{"compound": "Cs2ScLuS4", "space_group": "P-3m1", "method": "DFT (PBEsol)", "average electron effective mass [m₀]": 0.54}
{"compound": "ordered Hg₀.₂₅Zn₀.₇₅S₀.₂₅Se₀.₇₅", "space_group": "#156", "method": "DFT (r2SCAN)", "average electron effective mass [m₀]": 0.10}
{"compound": "ordered CsLi₂P₀.₅Sb₀.₅", "space_group": "#25", "method": "r2SCAN+D4", "average electron effective mass [m₀]": 0.30}
{"compound": "CuAgS2C2O6F6", "space_group": "R3", "method": "r2SCAN+D3(BJ)", "average electron effective mass [m₀]": 1.07}
{"compound": "potassium hexafluorotantalate (KTaF₆)", "space_group": "#148", "method": "TM", "remark": "doubtful", "average electron effective mass [m₀]": 7.26}
{"compound": "Cs2SnBrCl3I2", "space_group": "Fmm2", "method": "DFT-LDA", "average electron effective mass [m₀]": 0.29}
{"compound": "Ca₂AgO₆I", "space_group": "#146", "method": "DFT-LDA", "average electron effective mass [m₀]": 0.48}
{"compound": "Nb₂MoO₈", "space_group": "#1", "method": "DFT (PBEsol)", "average electron effective mass [m₀]": 0.91}
{"compound": "ordered Sr₀.₅Ca₀.₅SbO₂Cl", "space_group": "#38", "method": "DFT (r2SCAN)", "average electron effective mass [m₀]": 0.73}
{"compound": "LiVOsSn", "space_group": "#216", "method": "MS-PBEl", "remark": "doubtful", "average electron effective mass [m₀]": 0.68}
{"compound": "ordered AlAs₀.₂₅Sb₀.₇₅", "space_group": "#25", "method": "TPSS", "average electron effective mass [m₀]": 0.18}
{"compound": "Hf3SeS4Te", "space_group": "P1", "method": "r2SCAN+D3(BJ)", "average electron effective mass [m₀]": 0.54}
{"compound": "Sr2CaPbS4", "space_group": "P2/m", "method": "mBEEF", "remark": "doubtful", "average electron effective mass [m₀]": 0.43}
{"compound": "ordered SbNTe₀.₅Se₀.₅", "space_group": "#2", "method": "PBEsol+D3(BJ)", "average electron effective mass [m₀]": 0.79}
{"compound": "ordered Al₂Si₀.₅Ge₁.₅O₇", "space_group": "#166", "method": "DFT (PBEsol)", "average electron effective mass [m₀]": 0.30}
{"compound": "Ti₂SnO₆", "space_group": "#162", "method": "revTPSS", "average electron effective mass [m₀]": 0.78}
{"compound": "CsYCdBr₆", "space_group": "#149", "method": "DFT (PBEsol)", "average electron effective mass [m₀]": 0.61}
{"compound": "Mg2Cd2Se3Te", "space_group": "Pm", "method": "SCAN", "average electron effective mass [m₀]": 0.15}
{"compound": "ordered Sc₀.₅In₀.₂₅Al₀.₂₅N", "space_group": "#65", "method": "DFT (PBEsol)", "remark": "doubtful", "average electron effective mass [m₀]": 0.28}
{"compound": "CoC₂N₂S₂", "space_group": "#2", "method": "hybrid DFT (HSE06)", "average electron effective mass [m₀]": 1.67}
{"compound": "KIrSe₂", "space_group": "#160", "method": "DFT (PBEsol)", "average electron effective mass [m₀]": 0.33}
{"compound": "Al₇P₂AsSb₄", "space_group": "#160", "method": "DFT (PBEsol)", "average electron effective mass [m₀]": 0.13}
{"compound": "Sr₃TaN₃", "space_group": "#63", "method": "DFT (PBEsol)", "average electron effective mass [m₀]": 0.73}
{"compound": "Pb₅SnTe₆", "space_group": "#12", "method": "hybrid DFT (HSE06)", "remark": "doubtful", "average electron effective mass [m₀]": 0.14}
{"compound": "Cd₂ZrO₄", "space_group": "#55", "method": "r2SCAN+D3(BJ)-ATM", "average electron effective mass [m₀]": 0.29}
{"compound": "Cs₂KYNb₂O₈", "space_group": "#156", "method": "DFT (r2SCAN)", "average electron effective mass [m₀]": 0.97}
{"compound": "Rb₂ThPbSeS₃", "space_group": "#6", "method": "DFT (PBEsol)", "average electron effective mass [m₀]": 0.77}
{"compound": "NaLa₂TaS₅O", "space_group": "#1", "method": "DFT (r2SCAN)", "average electron effective mass [m₀]": 0.98}
{"compound": "ScIn2Ga2N5", "space_group": "R3m", "method": "r2SCAN+D3(BJ)", "average electron effective mass [m₀]": 0.18}
{"compound": "Bi2Cl2I3Br", "space_group": "P1", "method": "DFT-LDA", "average electron effective mass [m₀]": 0.52}
{"compound": "Hg2TiSe2S2", "space_group": "Fmm2", "method": "DFT (PBEsol)", "average electron effective mass [m₀]": 0.36}
{"compound": "AsSAt", "space_group": "#11", "method": "HSE03", "average electron effective mass [m₀]": 0.20}